- Zn2Cd3S3Te2 in R3m: PET-OMat-S (machine-learned potential) lowest optical phonon at the zone centre (negative if imaginary) 25.35 cm⁻¹
- hexagonal ScNiZn₄ in P-6m2: HSE12s density of states within about 0.2 eV of the Fermi level 0.355 states/eV per atom
- hexagonal RbCdCl₃ in P6₃/mmc, +1.5% biaxial strain in (10-10), no Poisson relaxation: r²SCAN (remark: without LO-TO splitting) highest zone-center phonon 255 cm⁻¹
- tetragonal Mg₂SSe in P-4m2: r²SCAN calculated smallest direct gap 3.476 eV
- monoclinic KAgAsCl₆ in C2: PBEsol lowest optical phonon at the zone centre (negative if imaginary) 28.44 cm⁻¹
- SiSTe in R-3m: HSE06+D3(BJ) calculated band gap 0.00 eV
- hexagonal LiLa₂C₃O₉F in P-6m2: EV93 mean electronic relative permittivity 3.114, long-wavelength refractive index (mean over directions) 1.765, birefringence (extraordinary less ordinary index) -0.187
- tetragonal CrZnAl₂ in I-4m2: LAK (remark: doubtful: a missing or small moment may come from starting with too little spin, or none) volume 13.7 Å³ per atom